Formula  Symmetry  Theory  Remark  m$_h$* (harmonic average over directions) [m_0]
Ba$_2$La$_2$O$_2$Se$_3$  No. 12  TM  doubtful  0.694
Mg$_4$ZnCdS$_6$ (magnesium zinc cadmium sulfide)  No. 12  WC  -  0.878
Ba3MoO6  C2/m  DFT (r2SCAN)  -  1.864
Cs$_2$Rb$_2$AuI$_2$Cl  No. 10  DFT (PBEsol)  doubtful: two programs disagree under PBEsol  1.149